DFT results

With DFT (PBEsol), we obtain for diffusion of rhenium in bulk ruthenium (remark: the same calculation in r2SCAN missed its lab check) a Re–V pair migration energy (Ru sites) of 2.54 eV.